- a shorted capacitor of tetragonal (P4mm) PbZr0.5Ti0.5O3 (001) between Pd(001) electrodes, 17 cation planes thick, ending in PbO, ordered alloy, fcc Pd strained to fit the film, single domain, planes counted from the interface that the polarization points away from: r²SCAN+rVV10 (remark: not checked against measurements; an interface reacted) out-of-plane polar cation-anion offset in cation plane 7 0.50 Å, out-of-plane polar cation-anion offset in cation plane 8 0.37 Å, out-of-plane polar cation-anion offset in cation plane 9 0.50 Å, out-of-plane polar cation-anion offset in cation plane 10 0.37 Å, out-of-plane polar cation-anion offset in cation plane 11 0.50 Å, out-of-plane polar cation-anion offset in cation plane 12 0.37 Å
- Σ3 (111)[1-10] symmetric tilt grain boundary of CsCl-structured NiAl with substitutional Ag on Ni sites, 3.52 at/nm² of solute: PBEsol + Landauer transport (remark: the same calculation in r2SCAN missed its lab check on pure metals' clean boundaries; may not be converged) specific resistance added to the clean boundary's 0.127 fΩ m², specific resistance 0.807 fΩ m², mean electron reflection probability 46.7 %, Landauer conductance per area 0.5785 ×10¹⁵ S/m²